Simulation summary

Calculations on the (100) ThFe2CSi surface [No. 63] (thickness t = 3.9 Å) with PBEsol yield a density of states within about 0.2 eV of the Fermi level of 0.844 states/eV per atom.
Calculations on the (100) Ta2Nb3WC6 surface [No. 12] (thickness t = 14.1 Å) with r2SCAN yield a density of states within about 0.2 eV of the Fermi level of 0.349 states/eV per atom.